Relaxed structures from a DFT study of the aqueous cleavage of the In-O bond of In(OH)2(H2O)-OZn(OH)(H2O)2 (a cluster model of an oxide of In, Ga, Zn or Sn, such as IGZO or ITO) by acid hydrolysis with H3O⁺; 3 further explicit waters, hydrolysis

They can include metastable forms and fragments. Learned potentials proposed many of the starting structures.

The products' complex (18 H, 1 In, 11 O and 1 Zn atoms, charge +1, singlet), relaxed in B3LYP-D4 in a continuum of water:
31
pbc="F F F"
O 0.155 -0.325 1.749
Zn -0.903 -1.231 0.154
O -2.644 -0.379 1.115
O 0.893 -1.977 -0.633
O -1.065 0.319 -1.253
In 2.286 1.567 -0.502
O 3.907 2.829 -0.584
O 1.165 1.27 -2.232
O 2.841 -0.381 -0.007
O -1.766 2.19 0.67
O -1.148 -2.966 1.443
O 0.89 2.073 0.988
O -2.116 -2.408 -1.188
H 0.972 -0.811 1.941
H -3.466 -0.539 0.625
H -2.51 0.599 1.092
H 0.873 -2.064 -1.598
H 1.686 -1.373 -0.422
H 3.625 3.698 -0.911
H 0.995 2.108 -2.688
H 0.452 0.613 1.535
H 3.686 -0.617 -0.42
H -0.786 2.286 0.829
H -2.144 3.081 0.677
H -1.996 -2.179 -2.124
H -1.066 -2.745 2.384
H -0.478 -3.651 1.286
H 1.292 2.623 1.678
H -1.441 1.101 -0.795
H -1.978 -3.368 -1.137
H -0.211 0.658 -1.673

The products' complex (18 H, 1 In, 11 O and 1 Zn atoms, charge +1, singlet), relaxed in B3LYP-D4 in a continuum of water:
31
pbc="F F F"
O 1.206 -0.878 1.39
Zn -0.13 -1.776 0.068
O -1.796 -0.661 0.634
O -1.435 -2.948 -1.22
O 0.346 -0.619 -1.598
In 0.229 2.631 0.23
O 0.656 1.531 2.008
O -0.455 3.802 -1.79
O -1.715 1.853 0.166
O 0.652 4.579 0.801
O 1.432 -3.163 -0.551
O 1.554 1.568 -1.012
O -0.566 -3.247 1.613
H 2.111 -0.883 1.043
H -1.767 0.347 0.435
H -2.004 -0.743 1.577
H -1.105 -3.843 -1.399
H -2.329 -3.072 -0.862
H 1.393 1.933 2.49
H -0.539 3.208 -2.553
H 1.005 0.103 1.646
H -2.167 2.093 -0.656
H 0.981 4.571 1.712
H 0.193 4.472 -2.064
H -1.482 -3.571 1.606
H 2.127 -2.742 -1.082
H 1.897 -3.588 0.188
H 1.738 2.074 -1.818
H -0.435 -0.386 -2.121
H -0.423 -2.907 2.511
H 0.827 0.264 -1.393

The reactants' complex (18 H, 1 In, 11 O and 1 Zn atoms, charge +1, singlet), relaxed in B3LYP-D4 in a continuum of water:
31
pbc="F F F"
O -0.409 -1.677 1.038
Zn -1.005 0.395 1.018
O -2.344 -0.084 -0.599
O 3.843 0.954 -1.551
O 0.299 1.209 -0.326
In 2.106 0.182 -0.749
O 1.322 -1.772 -0.916
O 2.598 0.093 1.326
O -2.466 -0.232 2.488
O 1.393 0.364 -3.036
O 0.43 0.803 2.527
O -0.76 -1.254 -2.464
O -1.948 2.343 1.319
H 0.288 -1.832 0.328
H -1.838 -0.551 -1.316
H -3.05 -0.695 -0.335
H -3.264 0.318 2.547
H 4.48 1.09 -0.833
H 1.99 -2.468 -1.002
H 3.369 0.648 1.519
H -2.789 -1.137 2.348
H -0.161 1.432 -1.149
H 0.025 -1.897 1.877
H 0.521 -0.095 -3.076
H 1.229 1.277 -3.32
H 1.334 0.536 2.128
H 0.317 0.264 3.324
H -1.094 -1.964 -3.033
H -0.012 -1.645 -1.927
H -1.52 3.023 0.775
H -2.885 2.372 1.066
